VRb$_{2}$Cl$_{3}$F (Immm); MACE-MPA-0 (machine-learned potential) (remark: not the ground state); compression modulus: 25 GPa
V$_{2}$ZnO$_{4}$ (P3m1), neutral O vacancy (site 5 of 12), 42-atom simulation cell, with respect to the elemental phases; r²SCAN; formation enthalpy: 5.98 eV
HfTiMnRh (P4mm), neutral Rh-on-Hf antisite, 32-atom cell, from the pure elements; r²SCAN; formation enthalpy: 1.39 eV
ordered Al$_{3.5}$In$_{0.5}$BN$_{2}$As$_{3}$ (Pm); SevenNet-0 (machine-learned potential) (remark: doubtful: it relaxed to a cell whose proportions differ from the given one's by over 8%); average volume per atom: 16.4 A^3/atom